Computed values

- silicon, Al(Si)-Crᵢ complex, charge 0, spin 5/2, about C3v symmetry, nucleus: Si with 4 Si at 2.32 to 2.41 Å and 1 Cr at 2.50 Å, 2.5 Å from the atom with the most spin, mean of 3 alike: PBEsol on HSE06 geometries (remark: the isotropic part lacks core polarization) isotropic part of the ²⁹Si hyperfine tensor 5.32 MHz, anisotropic HF interaction constant b for ²⁹Si (defined by A∥ = a + 2b) 1.01 MHz
- 4H-silicon carbide, Cᵢ, 4H polytype, charge -1, spin 1/2, about Cs symmetry, nucleus: Si with 4 C at 1.78 to 1.90 Å, 1.78 Å from the atom with the most spin, the higher in isotropic coupling's size of 2 such: HSE (remark: the isotropic part lacks core polarization) isotropic part of the ²⁹Si hyperfine tensor 34.9 MHz, anisotropic HF interaction constant b for ²⁹Si (defined by A∥ = a + 2b) 0.78 MHz